formula & space group & case & method & remark & result \\
\hline
trigonal In$_{2}$AgNiPd & P3m1 & under an applied pressure of 8 GPa & vdW-DF3-opt1 & - & density of states N(E) averaged over approximately E$_{F}$ ± 0.2 eV 0.499 states/eV per atom \\
hexagonal Ni$_{2}$Ge (dinickel germanide) & P6$_{3}$/mmc & biaxially strained by -1% in the (11$\bar{2}$0) plane & DFT-PBEsol & - & density of states N(E) averaged over approximately E$_{F}$ ± 0.2 eV 0.596 states/eV per atom; strain-induced change in total energy 1.901 meV atom⁻¹; average in-plane stress (tensile positive) -2.785 GPa \\
tetragonal Zn$_{5}$CuIr$_{2}$ & I4/mmm & - & vdW-DF-cx & doubtful: the average over energy may be far from the value at the Fermi level itself, and can even change the other way & density of states N(E) averaged over approximately E$_{F}$ ± 0.2 eV 0.360 states/eV per atom \\
cubic AlMn$_{2}$Mo & Fm$\bar{3}$m & (001)-plane biaxial strain: -4.5%, cell clamped out of plane & DFT-PBEsol & - & density of states N(E) averaged over approximately E$_{F}$ ± 0.2 eV 0.834 states/eV per atom; average band velocity magnitude at E$_{F}$ 2.547 10⁵ m/s; spin polarization near the Fermi level -43.90 %; maximum spin magnetic moment on a single atom 0.531 μB; strain-induced change in total energy 96.11 meV atom⁻¹; average in-plane stress (tensile positive) -30.60 GPa \\
cubic InCuZr & F$\bar{4}$3m & keeping the ZrAuIn lattice & HSEsol & - & density of states N(E) averaged over approximately E$_{F}$ ± 0.2 eV 0.150 states/eV per atom \\
orthorhombic HRhTe$_{2}$ & Pmn2$_{1}$ & - & r2SCAN+D3(BJ) & - & density of states N(E) averaged over approximately E$_{F}$ ± 0.2 eV 0.245 states/eV per atom \\
orthorhombic CrMoB$_{2}$ & Amm2 & - & WC & - & density of states N(E) averaged over approximately E$_{F}$ ± 0.2 eV 0.591 states/eV per atom; average band velocity magnitude at E$_{F}$ 4.042 10⁵ m/s \\
rhombohedral SnZn$_{2}$Ba & R$\bar{3}$m & - & WC & - & density of states N(E) averaged over approximately E$_{F}$ ± 0.2 eV 0.648 states/eV per atom; average band velocity magnitude at E$_{F}$ 4.861 10⁵ m/s \\
orthorhombic Pt$_{2}$PdBaO$_{6}$ & Cmmm & keeping the SrPdPt$_{2}$O$_{6}$ lattice & GAM & - & density of states N(E) averaged over approximately E$_{F}$ ± 0.2 eV 0.291 states/eV per atom \\
Pt2Mo-type Ni$_{2}$V & - & biaxially strained by -0.8% in the (010) plane & HSE12s & - & density of states N(E) averaged over approximately E$_{F}$ ± 0.2 eV 0.593 states/eV per atom; average band velocity magnitude at E$_{F}$ 5.179 10⁵ m/s; strain-induced change in total energy 0.983 meV atom⁻¹; average in-plane stress (tensile positive) -1.877 GPa \\
orthorhombic CuBaAs$_{2}$ & Cmcm & biaxially strained by -1% in the (001) plane & DFT (LDA) & - & density of states N(E) averaged over approximately E$_{F}$ ± 0.2 eV 0.346 states/eV per atom \\
tetragonal Al$_{4}$RhCaSi$_{2}$ & P4/mmm & keeping the SrRhAl$_{4}$Si$_{2}$ lattice & DFT (LDA) & - & density of states N(E) averaged over approximately E$_{F}$ ± 0.2 eV 0.228 states/eV per atom \\
tetragonal GaAg$_{3}$Ba & I4mm & - & optB88-vdW & - & density of states N(E) averaged over approximately E$_{F}$ ± 0.2 eV 0.489 states/eV per atom \\
cubic FeCaSrBaS$_{6}$ & F$\bar{4}$3m & - & r2SCAN+rVV10 & - & density of states N(E) averaged over approximately E$_{F}$ ± 0.2 eV 0.502 states/eV per atom; spin polarization near the Fermi level -35.37 %; maximum spin magnetic moment on a single atom 2.582 μB \\
tetragonal CuTa$_{2}$ & I4/mmm & keeping the Ta$_{2}$Pt lattice & DFT (LDA) & - & density of states N(E) averaged over approximately E$_{F}$ ± 0.2 eV 0.798 states/eV per atom; average band velocity magnitude at E$_{F}$ 4.515 10⁵ m/s \\
orthorhombic BiPbCaBa & Pmmm & - & MS-B86bl & - & density of states N(E) averaged over approximately E$_{F}$ ± 0.2 eV 0.519 states/eV per atom; average band velocity magnitude at E$_{F}$ 7.582 10⁵ m/s \\
Mo4WRu & P4/mmm & - & rev-vdW-DF2 & - & density of states N(E) averaged over approximately E$_{F}$ ± 0.2 eV 1.008 states/eV per atom \\
monoclinic Ga$_{2}$InNSb$_{2}$ & Cm & - & DFT-r2SCAN & - & density of states N(E) averaged over approximately E$_{F}$ ± 0.2 eV 0.140 states/eV per atom \\
trigonal Co$_{2}$SiGe$_{2}$ & P$\bar{3}$m1 & keeping the Co$_{2}$GaGe$_{2}$ lattice & DFT (LDA) & - & density of states N(E) averaged over approximately E$_{F}$ ± 0.2 eV 0.548 states/eV per atom \\
Al3N2Sb & I-4m2 & - & DFT-PBEsol & - & density of states N(E) averaged over approximately E$_{F}$ ± 0.2 eV 0.336 states/eV per atom \\
cubic Nb$_{2}$SrBaO$_{6}$ & Fm$\bar{3}$m & - & HISS & - & density of states N(E) averaged over approximately E$_{F}$ ± 0.2 eV 0.204 states/eV per atom \\
tetragonal AgPt$_{5}$Si & P4/mmm & - & DFT-PBEsol & - & density of states N(E) averaged over approximately E$_{F}$ ± 0.2 eV 0.750 states/eV per atom \\
Ta2W7 & P-3m1 & - & HSEsol & - & density of states N(E) averaged over approximately E$_{F}$ ± 0.2 eV 0.281 states/eV per atom \\
orthorhombic Pt$_{3}$Ir & Cmmm & - & DFT-r2SCAN & - & density of states N(E) averaged over approximately E$_{F}$ ± 0.2 eV 1.497 states/eV per atom; average band velocity magnitude at E$_{F}$ 3.541 10⁵ m/s; polarization-averaged intraband plasma energy 7.348 eV; mean ρ$_{0}$ × λ over crystal directions 4.758 10⁻¹⁶ Ω m² \\